Computed values

Within r2SCAN, BaLa2ThO6 (#11) is found to have a net spin moment of 0.0 Bohr magnetons per atom.
Sr5MnBi3O (P4/nmm) was studied in r2SCAN, where its net spin moment equals 0.0 Bohr magnetons per atom.
Within r2SCAN, LaCo4Ni (#65) is found to have a net spin moment of 1.1 Bohr magnetons per atom.
Within r2SCANh, Th2AsON (P3m1) is found to have a net spin moment of 0.0 Bohr magnetons per atom.
KTl2(CO3)Cl (#194) was studied in r2SCAN+rVV10, where its net spin moment equals 0.0 Bohr magnetons per atom.
SnBr2 (#15) was studied in r2SCAN, where its net spin moment equals 0.0 Bohr magnetons per atom.
Within PBE, MnS3 (#148) is found to have a net spin moment of 0.0 Bohr magnetons per atom.
Within HSE06, CaF2 (#194) is found to have a net spin moment of 0.0 Bohr magnetons per atom.
CoTiI5 (Cmme) was studied in r2SCAN+U+rVV10, where its net spin moment equals 0.0 Bohr magnetons per atom.
ScAlN2 (R-3m) was studied in r2SCANh, where its net spin moment equals 0.0 Bohr magnetons per atom.
SrGeO3 (#19) was studied in PBE, where its net spin moment equals 0.0 Bohr magnetons per atom.
Within PBEsol, Mg2CuAs2 (#156) is found to have a net spin moment of 0.0 Bohr magnetons per atom.